First-principles data

formula; space group; functional; magnitude of the Zr quadrupole coupling constant [MHz]; highest NQR transition frequency for Zr [MHz]
As4 Hf1 Sr2 Zr1; P2/m, no. 10; r²SCAN; 7.60; 2.27